Computed values

According to DFT (r2SCAN), a Mo–F defect pair (Mo_In–F_i) in c-In2O3 (in its lowest form at each charge) (remark: not checked against measurements) has a relaxation volume (charge +1, Fermi level at the valence band top) of 1.5 Å³ and a relaxation volume (charge +1, Fermi level at the conduction band bottom) of 6.9 Å³. At the rev-vdW-DF2//r2SCAN+rVV10 level, the reaction Ba(py)* + 2 F* → Ba vacancy + BaF2(py)(g) (py = pyridine) at a top Ba atom (originally bonded to 7 F) on BaF2(111) slab (1.48 nm² cell) (remark: not checked against measurements) shows a desorption energy of the etch product of 5.25 eV. At the hybrid DFT (HSE06) level, a Ti interstitial in cubic GaAs (charge +2, spin 1, about C3v symmetry, nucleus: As with 4 Ga at 2.48 to 2.52 Å and 1 Ti at 2.87 Å, 2.87 Å from the atom with the most spin, mean of 3 alike) (remark: the isotropic part lacks core polarization; in a test radical the isotropic part was over 25% off the all-electron value) shows an isotropic ⁷⁵As hyperfine coupling a of 3.82 MHz and an axial ⁷⁵As hyperfine coupling b (A∥ = a + 2b) of 10.7 MHz. At the hybrid DFT (HSE06) level, a Mg–N defect pair (Mg_Al–N_O) in sapphire (Al2O3) (charge -1, spin 1/2, about C1 symmetry, nucleus: Al with 1 N at 1.86 Å and 5 O at 1.86 to 2.01 Å, 1.86 Å from the atom with the most spin) (remark: the isotropic part lacks core polarization) shows a principal ²⁷Al hyperfine value (smallest in size) of -31.9 MHz, a principal ²⁷Al hyperfine value (middle in size) of -33.5 MHz and a principal ²⁷Al hyperfine value (largest in size) of -34.2 MHz. At the rev-vdW-DF2 level, subsurface O_i beneath Si/Ti-terminated TiSi(210) (axes b < c < a, the most weakly bound atom of an adsorbed layer of 10.3 O atoms/nm² (10 per cell), with the others left on the surface, most stable site up to 2.15 Å deep) shows a height of O above the clean surface's top atoms of -0.64 Å, a distance from O to the nearest Si of 1.71 Å, a distance from O to the nearest Ti of 2.01 Å, a distance from O to the nearest other O of the layer of 2.45 Å and a Bader charge of O of -1.46 e. At the DD-PBE0 on HSE06 geometries level, a Sn–vacancy defect pair (Sn_Ga–Va_Ga) in monoclinic Ga2O3 (charge 0, spin 1, on the Ga site with 4 O at a mean 1.84 Å and the Ga site with 4 O at a mean 1.84 Å, about C2h symmetry, nucleus: O with 4 Ga at 1.88 to 2.10 Å, 2.77 Å from the atom with the most spin, mean of 4 alike) shows an isotropic ¹⁷O hyperfine coupling a of -1.94 MHz, an axial ¹⁷O hyperfine coupling b (A∥ = a + 2b) of -2.15 MHz, a quadrupole coupling eQVzz/h of ¹⁷O of -2.30 MHz and a net spin on the atom (in its Voronoi cell) of 0.022 electrons. According to DFT (r2SCAN), an O atom (bonded to 1 Ga and 3 Zn; 3.48 Å from the defect) at interstitial H (charge +1; as a hydroxyl; nearest metals Zn at 2.3 Å, Zn at 2.3 Å, Ga at 2.4 Å, Zn at 2.5 Å and Ga at 3.0 Å) in amorphous Ga-Zn-O with Ga:Zn = 1:1 (remark: not checked against measurements; a learned potential made the glass; without the cell's charged background, about 0.2 eV higher per unit of positive charge; with the core hole its sign may differ) has an initial-state O 1s binding-energy shift (relative to its element's mean in the defect-free film) of 0.11 eV and an initial-state O 1s binding-energy shift (relative to the same atom without the defect) of 0.19 eV. At the optB88-vdW//rev-vdW-DF2 level, the elementary step *SiBr2N(CH3)2 → *SiBrN(CH3)2 + *Br over Sc/Si-terminated ScSi(010) (lattice parameters ordered c < a < b) (remark: the same calculation in rev-vdW-DF2 missed its lab check; a reactant or product has no intact minimum; further bonds break past the saddle) shows an activation barrier from the adsorbed reactant of 0.10 eV. At the PBE0-D3(BJ)/SMD//B3LYP-D4 with no outer waters level, the ligand substitution [In(C2H3O2)2(H2O)4]⁺ + C2H3O2⁻ → [In(C2H3O2)3(H2O)3] + H2O in aqueous solution (ligand, in any protonation state: acetate) (remark: the same calculation in ωB97M-V/SMD missed its lab check; the method's mean absolute error on like measurements is 10.0 log units) shows a log10 of the binding constant at 25 °C of 9.1. According to DFT (r2SCAN), Mo solute at the Σ = 27 (115)[1-10] symmetrical tilt boundary in face-centred cubic Cu (substituting for Cu, 1.0 solute atoms per nm²) (remark: may depend on the cell's size) has a shortest Mo-Cu distance of 2.56 Å, a Bader charge of the Mo solute of 0.59 e and an expansion normal to the boundary, relative to the clean one of 0.02 Å. At the DFT (PBEsol) level, Sc/Cl co-substituted anatase TiO2 with 1 Sc on the Ti sublattice and 1 Cl on the O sublattice per 16 f.u. (lowest arrangement found, stress-free, space group Pm, the ideal anatase cell's axes a ≤ b) (remark: not checked against measurements) shows a lattice constant a of 3.784 Å, a lattice constant b of 3.828 Å, a lattice constant c of 9.620 Å, a volume per formula unit of 34.84 Å³ and a largest deviation of a cell angle from 90° of 0.3 degrees. At the RPBE//r2SCAN+rVV10 level, the reaction F(g) → F(surface) on F/HfN(100) with 1.2 F atoms nm⁻² adsorbed on the originally clean surface (0.81 nm² cell) (remark: not checked against measurements) shows a mean reaction energy (from zero up to this coverage) of -5.98 eV.